Calculated properties

compound & space group & system & theory & remark & result \\
\hline
trirutile V2WO6 & - & - & r2SCAN+U & without scattering by spins & κL along a at 300 K (BTE, r2SCAN+U) 11.53 W/mK; b-axis κL at 300 K from the phonon BTE with r2SCAN+U 11.53 W/mK; κL along c at 300 K (r2SCAN+U, phonon BTE) 8.16 W/mK; lattice thermal conductivity along the most conductive direction at 300 K (BTE, r2SCAN+U) 11.53 W/mK; directionally averaged isotopically pure lattice thermal conductivity κ_lat at 300 K from the Boltzmann transport equation with r²SCAN+U 10.46 W/mK \\
NaSbTe2 & R-3m & - & r2SCAN+rVV10 & - & E_f -0.53 eV per atom \\
Zr5Sn3 & P63/mcm & - & r2SCAN+rVV10 & - & average volume per atom 22.6 Å³ per atom \\
LiGeHAs2O8 & Pc & temperature: 300 & Boltzmann equation in PET-MAD, on a structure that the potential relaxed and DFT didn't & - & relative weight of the Wigner coherence term in κ_lat at 300 K (BTE with an ML interatomic potential) 27.00 %; Γ_4ph/Γ_total of heat-carrying modes (300 K, BTE, ML potential) 15.0 %; mean free path above which phonons carry half of the heat at 300 K (Boltzmann transport, machine-learned potential) 20.1 nm; BTE-calculated a-axis lattice thermal conductivity κL at T = 300 K using a machine learning potential (MLP) 2.78 W/mK; b-axis lattice thermal conductivity at 300 K (machine-learned interatomic potential, phonon BTE) 2.55 W/mK; κL,c(300 K) from MLIP + phonon BTE 2.22 W/mK \\